Computed values

Within BEEF-vdW on rev-vdW-DF2 geometries, an ordered monolayer of the carboxylic acid C9H18O2 (R-COOH → RCOO* + ½ H2, R = octyl) on clean Mo(110) (packing density 4.77 molecules/nm², 1 per supercell) (remark: this kind of calculation missed its lab check; such changes were mostly too negative; a carboxylate has bent over, and binds through its carbon too) is found to have a work function difference (coated minus uncoated) of -0.73 eV.

An ordered monolayer of the sulfonic acid C12H26O3S (R-SO3H → RSO3* + H*, R = dodecyl, H* on a surface anion) on bare m-HfO2(001) surface (packing density 2.53 molecules/nm², 2 per supercell) was studied in rev-vdW-DF2 (remark: this kind of calculation missed its lab check; such changes were mostly too negative; includes a rearrangement of the surface), where its work function change upon coating (vacuum level shift, no band bending) equals -1.35 eV.

An ordered monolayer of the phosphonic acid C11H25O4P (R-PO(OH)2 → RPO3H* + H*, R = 11-hydroxyundecyl, H* on a surface anion) on bare m-WO3(001) surface (packing density 1.84 molecules/nm², 1 per supercell) was studied in r2SCAN+rVV10 on rev-vdW-DF2 geometries (remark: this kind of calculation missed its lab check; such changes were mostly too negative; protons moved, so the layer isn't quite the equation's product), where its work function change upon coating (vacuum level shift, no band bending) equals -0.71 eV.

An ordered monolayer of the carboxylic acid C13H10O2 (R-COOH → RCOO* + H*, R = biphenyl-4-yl, H* on a surface anion) on bare anatase TiO2(101) (5.17 molecules per nm², 2 per cell) was studied in optB88-vdW on rev-vdW-DF2 geometries (remark: this kind of calculation missed its lab check; such changes were mostly too negative; protons moved, so the layer isn't quite the equation's product), where its work function change upon coating (vacuum level shift, no band bending) equals -2.21 eV.